revM11 run on Li2AlIrO4 (P2/m) finished: computed band gap = 9.47 eV
LDA run on SnZrI6 (R-3) finished: computed band gap = 0.92 eV
HSE06 run on ordered Mg0.5Cd0.25Zn0.25Se (P-4m2), -1% biaxial strain in the (110) plane finished: computed band gap = 2.67 eV
vdW-DF2 run on ordered Ga1.5Al0.5Se0.5Te1.5S (Cm) finished: computed band gap = 0.00 eV
PBEsol run on MgLu2GeO6 (R3), +2.4% biaxial strain in the (0001) plane, other dimensions held finished: computed band gap = 3.57 eV
HSE06 run on LuO3 (Cmcm), -2% biaxial strain in the (001) plane finished: computed band gap = 0.00 eV
r²SCAN run on BeZn3Se4 (P-43m) finished: computed band gap = 2.48 eV
DD-r²SCANH run on ordered SbIn0.5Ga0.5S3 (R3) finished: computed band gap = 1.56 eV